Calculated properties

Q: What does r²SCAN+rVV10 give for Pca2_1 HfO2:(Gd,Sc) with 3.12% Gd and 3.12% Sc on the cation sublattice and 1.56% charge-compensating V_O on the O sublattice (zero external stress, random alloy modelled by one Hf30GdScO63 SQS)?
A: The O effective coordination number is 3.4 and the average first-shell bond length of O is 2.130 Å.

Task: estimate the r²SCAN+rVV10 result for Hf0.5Zr0.5O2:La (6.25 cat%) in the monoclinic P21/c phase with compensating V_O on 1.56% of sites (on a (001) polar-phase template at +1% epitaxial strain, in its own energetically favored orientation, one Hf15Zr15La2O63 quasirandom configuration).
Answer: O effective coordination number 3.4 and average first-shell bond length of O 2.147 Å

Q: What does r²SCAN+rVV10 give for silicon-doped Hf0.5Zr0.5O2, monoclinic P21/c polymorph, 6.25% cation-site doping (on a (001) polar-phase template at -1% epitaxial strain, in its own energetically favored orientation, one Hf15Zr15Si2O64 quasirandom configuration) (remark: the monoclinic phase is strongly distorted)?
A: The O effective coordination number is 3.1 and the average first-shell bond length of O is 2.075 Å.

Task: estimate the r²SCAN+rVV10 result for Ga/Nb-codoped HfO2 in the antipolar Pbca phase, 12.5 cation% Ga and 12.5 cation% Nb (zero external stress, random alloy modelled by one Hf24Ga4Nb4O64 SQS).
Answer: O effective coordination number 3.4 and average first-shell bond length of O 2.104 Å